Calculated properties

r2SCAN+SOC predicts that VRh (space group #123) has a density of electronic states g(E) within roughly 0.4 eV on either side of the Fermi level of 1.045 states/eV per atom.
r²SCAN predicts that a Pt_Fe center in FeIr7 (space group #139) (1 out of 4) (remark: doubtful) has a net μ_spin per cell of 4.55 μ_B.
AM05 predicts that the (001) CuAu2Te4 surface (space group #12) (12.1-Å-thick slab) has a density of electronic states g(E) within roughly 0.2 eV on either side of the Fermi level of 0.518 states/eV per atom.
RS-DDH predicts that MgZn2WO6 (space group #146) has a computed largest gap near EF of 4.667 eV and a computed HOMO-LUMO gap of 4.667 eV.
GGA-PBEsol gives Ag2In3Sn2 (space group #12) (remark: doubtful) a density of electronic states g(E) within roughly 0.2 eV on either side of the Fermi level of 0.353 states/eV per atom.
GGA-PBEsol predicts that a (001) surface slab of MoIrAl (thickness ≈ 11 Å, indexed as {10-10} in the underlying hexagonal cell, Ru substituted for the outermost Al) has an avg. NN distance rNN of 2.468 Å, a vertical distance between the top and bottom atoms of 9.938 Å and a nearest-neighbour distance from a substitution site to the rest of the slab of 2.493 Å.
HSE06 gives a Sc_i⁰ center in Sc6Sn2N (space group #225) (36 atoms per supercell, pure elements as reference) (remark: doubtful: it includes the strain energy of another functional's geometry) an energy of formation of 4.49 eV.
r2SCAN+SOC gives the (10-10) Nb2RhAl3 surface (space group #194) (9.0-Å-thick slab) a specific surface energy of 1.99 J/m^2.